Task: estimate the r2SCAN+rVV10 result for a gain peak (mostly the symmetric C-H stretch of CH2 bonded to C and Ir) in the infrared difference spectrum (after less before, reacting groups only, field normal to the surface, 20 cm-1 line width) of the step Pt(MeCp)Me3 → C9H15Pt* + H* (Pt(MeCp)Me3 dissociates at a C-H bond of the ring's methyl) on bare (111)-oriented Ir (slab model with a cell area of 1.0 nm²) (remark: such values missed their lab check in r2SCAN+rVV10; the product may have lower forms).
Answer: ν̃_harm 3057 cm⁻¹

Task: estimate the rev-vdW-DF2 result for the band of the antisymmetric Si-O stretch of O bonded to two Si (one mode per cell) at the reacting site after the step O-H* + SiMe3(OMe) → O-SiMe2(OMe)* + CH4 on α-cristobalite SiO2(101) with 4.9 single silanols per nm² (1.6 nm² cell) (remark: such values missed their lab check in r2SCAN+rVV10; the product may have lower forms).
Answer: ν̃_harm 1150 cm⁻¹

Task: estimate the rev-vdW-DF2 result for the band of the antisymmetric deformation of CH3 bonded to N (the lower in wavenumber of 2 such; one mode per cell) at the reacting site after the step Ti(NMe2)4 → Ti(NMe2)3* + NMe2* on Ru(0001), with a quarter layer of O in hcp hollows (2×2) (1.0 nm² cell) (remark: such values missed their lab check in r2SCAN+rVV10; the product may have lower forms).
Answer: ν̃_harm 1311 cm⁻¹

Task: estimate the r2SCAN+rVV10 result for the band of the O-H stretch of OH bonded to Al and Hf (one mode per cell) at the reacting site after the step O-H* + AlMe3 → O-AlMe2* + CH4 on hydroxylated (-111)-oriented monoclinic HfO2 surface with 2.3 × 10¹⁴ terminal and 2.3 × 10¹⁴ bridging OH per cm² (slab model with a cell area of 1.3 nm²) (remark: such values missed their lab check in r2SCAN+rVV10; the product may have lower forms).
Answer: ν̃_harm 3749 cm⁻¹, anharmonic frequency (Morse estimate) 3562 cm⁻¹ and harmonic band position after H → D exchange 2728 cm⁻¹

Task: estimate the r2SCAN+rVV10 result for the band of the torsion of OH bonded to Si (mixed with the bend of OH bonded to two Zn; bend of OH bonded to Ga and In; one mode per cell) at the reacting site after the step O-SiH3* + H2O → O-SiH2(OH)* + H2 (earlier: SiH3(NiPr2) binds at O-H and loses NiPr2 as HNiPr2) on amorphous InGaZnO4 surface with 6.9 OH groups per nm² (slab model with a cell area of 1.2 nm²) (remark: such values missed their lab check in r2SCAN+rVV10; one small patch, and a learned potential made the glass; the product may have lower forms).
Answer: ν̃_harm 860 cm⁻¹ and harmonic band position after H → D exchange 645 cm⁻¹

Task: estimate the rev-vdW-DF2 result for the band of the Mo-O stretch of OH bonded to Mo (one mode per cell) at the reacting site after the step O-MoCl4* + H2O → O-MoCl3(OH)* + HCl (earlier: MoCl5 binds at O-H and loses Cl as HCl) on hydroxylated alpha-Al2O3 (0001) carrying 15.3 × 10¹⁴ bridging OH/cm² (slab model with a cell area of 1.4 nm²) (remark: such values missed their lab check in r2SCAN+rVV10; the product may have lower forms; less sure, as it couples to atoms that were held).
Answer: ν̃_harm 615 cm⁻¹

Task: estimate the rev-vdW-DF2 result for the band of the O-H stretch of OH bonded to Hf and Zr (one mode per cell) at the reacting site after the step O-HfCl3* + H2O → O-HfCl2(OH)* + HCl (earlier: HfCl4 binds at O-H and loses Cl as HCl) on hydroxylated m-ZrO2(-111) surface at a bridging OH coverage of 4.5 nm⁻² (slab model with a cell area of 1.3 nm²) (remark: such values missed their lab check in r2SCAN+rVV10; the product may have lower forms).
Answer: ν̃_harm 3610 cm⁻¹

Q: What does rev-vdW-DF2 give for the band of the rock of CH3 bonded to Si (mixed with the antisymmetric Si-C stretch of CH3 bonded to Si; the 2nd highest in wavenumber of 3 such; 2 modes per cell) at the reacting site after the step SiMe3(NMe2) → SiMe3* + NMe2* on half a monolayer of O in threefold-hollow sites on W(110), 2×1 (slab model with a cell area of 1.1 nm²) (remark: such values missed their lab check in r2SCAN+rVV10; the product may have lower forms)?
A: The ω_harm (intensity-weighted mean) is 743 cm⁻¹.

Task: estimate the rev-vdW-DF2 result for the band of the skeletal bend at CH bonded to two C (the 2nd highest in wavenumber of 3 such; one mode per cell) at the reacting site after the step N-H* + SiPh(OMe)3 → N-SiPh(OMe)2* + MeOH on β-phase Si3N4 (0001) surface with areal densities of 6.0 NH2/nm² and 6.0 NH/nm² (slab model with a cell area of 1.5 nm²) (remark: such values missed their lab check in r2SCAN+rVV10; the product may have lower forms).
Answer: ν̃_harm 614 cm⁻¹

Q: What does DFT (r2SCAN) give for the Sr_Hf–Si_Hf center in ordered Hf0.5Zr0.5O2 (space group Pc, No. 7) (polar orthorhombic phase, Hf and Zr in alternate (001) planes, charge -2, C1 symmetry, local vibrational mode: the 3rd highest of 3, mainly a stretch of O-Si) (remark: its lab check passed, but had no case like this; may lie within the host's longitudinal optical band)?
A: The ν_harm is 820 cm⁻¹, the ω_harm (defect ²⁸Si → ³⁰Si) is 814 cm⁻¹ and the harmonic vibrational frequency with ¹⁸O substituted for ¹⁶O at an O site 1.67 Å from the defect Si atom is 795 cm⁻¹.

Q: What does r2SCAN+rVV10 give for the band of the Si-H stretch of SiH bonded to three Si (2 modes per cell) at the reacting site after the step SiH2Cl2(g) → SiH2Cl* + Cl* (at two bonded surface atoms (bare Si and bare Ge)) on otherwise H-covered Si(110) (1.3 nm² cell) (remark: the product may have lower forms)?
A: The ω_harm (intensity-weighted mean) is 2182 cm⁻¹, the anharmonic frequency (Morse estimate) is 2104 cm⁻¹ and the harmonic band position after H → D exchange is 1569 cm⁻¹.

Q: What does rev-vdW-DF2 give for the band of the symmetric Mo-Si stretch of SiH bonded to three Mo (one mode per cell) at the reacting site before the step Cl* + SiH3* → SiH3Cl (earlier: SiH3Cl dissociates at its bond to Cl) on bare (110)-oriented Mo (slab model with a cell area of 1.1 nm²) (remark: such values missed their lab check in r2SCAN+rVV10)?
A: The ν̃_harm is 357 cm⁻¹.

Q: What does rev-vdW-DF2 give for the band of the umbrella of CH3 bonded to N (mixed with the antisymmetric deformation of CH3 bonded to N; 9 modes per cell) at the reacting site after the step Hf(NMe2)4 → Hf(NMe2)3* + NMe2* on bare (111)-oriented Al (slab model with a cell area of 1.1 nm²) (remark: such values missed their lab check in r2SCAN+rVV10; the product may have lower forms)?
A: The ω_harm (intensity-weighted mean) is 1394 cm⁻¹.

Task: estimate the rev-vdW-DF2 result for the band of the rock of CH3 bonded to Al (mixed with the Al-C stretch of CH3 bonded to Al; 2 modes per cell) at the reacting site after the step AlMe3 → AlMe2* + Me* on bare Rh(111) (1.0 nm² cell) (remark: such values missed their lab check in r2SCAN+rVV10; the product may have lower forms).
Answer: ω_harm (intensity-weighted mean) 640 cm⁻¹

Q: What does DFT (r2SCAN) give for the Li_Ga–C_O center in monoclinic gallium oxide (charge +2, at a 6-fold site of Ga, 3-fold site of O and a 4-fold site of O, C1 symmetry, local vibrational mode: the 3rd highest of 3) (remark: its lab check passed, but had no case like this; the structure may be metastable in r2SCAN; may lie within the host's longitudinal optical band)?
A: The ν_harm is 828 cm⁻¹ and the harmonic frequency with ¹³C substituted for ¹²C at the defect C atom is 823 cm⁻¹.

Q: What does PBEsol at r2SCAN's lattice give for the Si_La defect in A-lanthanum oxide (charge +1, nearly C3v symmetry, local vibrational mode: the 2nd highest of 3, mostly of atoms other than the defect's Si) (remark: its lab check passed, but had no case like this)?
A: The ν_harm is 774 cm⁻¹.

Q: What does DFT-PBEsol give for Ta on W's site next to interstitial H in 2H-WSe2 (space group P63/mmc) (2H polytype, at the measured lattice, charge 0, C2v symmetry, local vibrational mode: the 2nd highest of 3)?
A: The ν_harm is 1365 cm⁻¹.

Q: What does DFT (r2SCAN) give for the P_In–Mg_In center in zinc blende indium phosphide (charge +1, Cs symmetry, local vibrational mode: the 10th highest of 12 found about its light atoms, in a phonon gap) (remark: its lab check passed, but had no case like this; further local modes may be missing)?
A: The ν_harm is 203 cm⁻¹ and the harmonic wavenumber ν̃ of the ²⁶Mg-labelled defect (²⁶Mg replacing ²⁴Mg) is 201 cm⁻¹.

Q: What does PBEsol at r2SCAN's lattice give for the V_Ga–O_As center in zinc blende gallium arsenide (space group F-43m, No. 216) (charge 0, C3v symmetry, local vibrational mode: the only one, 2-fold degenerate) (remark: another spin is lower in r2SCAN)?
A: The harmonic frequency calculated in the 64-atom host supercell with one k-point is 404 cm⁻¹.